First-principles data

Q: What does PBEsol (partly with r²SCAN force constants) + T-matrix and Boltzmann transport give for an Al substitutional on Ga in α-Ga2O3 (charge q = 0, n_def = 1×10²⁰ cm⁻³) (remark: the same calculation in r2SCAN missed its lab check)?
A: The mean phonon-defect scattering rate (1.5 THz) is 0.13 ns⁻¹, the mean phonon-defect scattering rate (2 THz) is 0.46 ns⁻¹, the mean phonon-defect scattering rate (3 THz) is 3.2 ns⁻¹, the mean phonon-defect scattering rate (4 THz) is 15 ns⁻¹, the mean phonon-defect scattering rate (6 THz) is 46 ns⁻¹ and the mean phonon-defect scattering rate (8 THz) is 48 ns⁻¹.